First-principles data

InSiTe$_3$ in P$\bar{3}$1m, Bi$_{\mathrm{Si}}$ defect, 1-in-6 replacement by rVV10 → energy of substitution 1.00 eV